{"compound": "BiSc5(100) surface", "space_group": "Cmmm", "system": "slab thickness = 8.9 Å", "method": "DFT (r2SCAN)", "work function Φ [eV]": 3.14}
{"compound": "MnNi5Pt6(001) surface", "space_group": "P2/m", "system": "slab thickness = 6.5 Å", "method": "PBEsol+SOC", "specific surface energy [J m⁻²]": 1.99}
{"compound": "BaTiO3 (BTO)", "space_group": "C2/m", "system": "(001) surface plane, slab thickness = 18.1 Å", "method": "HISS+SOC", "calculated VBM–CBM gap [eV]": 5.55, "lab value": "bulk BaTiO3 (P4mm): band gap = 3.4 eV (bulk)"}
{"compound": "NSc2TiZn", "space_group": "P4/mmm", "system": "neutral interstitial H atom (H_i), 30-atom cell, chemical potentials of the pure elements", "method": "hybrid DFT (HSE06)", "remark": "doubtful: it includes the strain energy of another functional's geometry", "defect formation energy [eV]": -0.32}
{"compound": "O4PtSn", "space_group": "C2/m", "system": "2D sheet, layer count 3", "method": "HSE06+D3", "average nearest-neighbour interatomic distance [Å]": 2.026, "thickness excluding van der Waals radii [Å]": 10.66, "average layer spacing d_avg [Å]": 4.366}
{"compound": "CoFeHfSi2", "space_group": "I-4m2", "system": "neutral Si antisite on the Co site (Si_Co), calculated in a cell of 25 atoms", "method": "N12", "near-Fermi-level density of states (DOS, window half-width ≈ 0.4 eV) [states/eV per atom]": 0.567}
{"compound": "Co5Pt2(100) surface", "space_group": "C2/m", "system": "slab thickness = 8.0 Å", "method": "DFT (r2SCAN)", "specific surface energy [J m⁻²]": 2.37}
{"compound": "Cs2PoCl2Br4", "space_group": "I4/mmm", "system": "Te substituting for Po, 1 in 4", "method": "r²SCANh", "calculated largest Eg near the Fermi energy [eV]": 3.244, "calculated electronic gap between occupied and empty levels [eV]": 3.244}
{"compound": "AlBiNi2Ti2", "space_group": "I-42d", "method": "SOGGA", "ΔEf [eV/atom]": -0.41}
{"compound": "GeOsSc(10-10) surface", "space_group": "P-62m", "system": "slab thickness = 6.0 Å", "method": "HSEsol", "remark": "doubtful: it includes the strain energy of another functional's geometry", "specific surface energy [J m⁻²]": 2.60}
{"compound": "BaSr2Zn", "space_group": "P4/mmm", "method": "SOGGA", "remark": "doubtful: it includes the strain energy of another functional's geometry", "ΔEf [eV/atom]": -0.02}
{"compound": "BiS4Tl2Y", "space_group": "P2/m", "system": "Sn-for-Bi substitution (Sn_Bi), substituted fraction x = 1/4", "method": "DFT (r2SCAN)", "ΔE_sub [eV]": 0.42}
{"compound": "As3Cu4GeSr2", "space_group": "P-4m2", "system": "neutral missing Cu atom (v_Cu) (site 3 of 3), calculated in a cell of 30 atoms", "method": "DFT (r2SCAN)", "mean outward relaxation of the nearest neighbours around the defect [Å]": 0.000, "maximum change in position of a host atom [Å]": 0.079}
{"compound": "TiNbRu2", "space_group": "P4/mmm", "system": "(110) surface, 6.5 Å film", "method": "DFT (PBEsol)", "remark": "doubtful", "near-Fermi-level density of states (DOS, window half-width ≈ 0.2 eV) [states/eV per atom]": 0.833}
{"compound": "AgScSe2(010) surface", "space_group": "P2_12_12_1", "system": "slab thickness = 9.8 Å", "method": "r²SCAN+SOC", "specific surface energy [J m⁻²]": 0.53}
{"compound": "BaSrPdAl", "space_group": "R3m", "system": "(11-20) surface, 11.0 Å film", "method": "DFT (LDA)", "remark": "doubtful: it includes the strain energy of another functional's geometry", "specific surface energy [J m⁻²]": 0.63}